Calculated properties

1. nitrogen on the oxygen site near the interface of a-Al2O3 on a-InGa3Zn2O8, 0.2 Å into the amorphous InGa3Zn2O8 from interface 1, at a site bonded to 1 Al + 1 Ga + 1 Zn: TASK (remark: one site in one model; shallow levels aren't counted; a nearby site is lower; a lower state of another sort isn't counted; includes a wider rearrangement of the stack) stable defect charge at EF − EV = 0, with EV that of a-InGa3Zn2O8 4 e, equilibrium defect charge in the n-type limit, EF = EC of amorphous InGa3Zn2O8 -1 e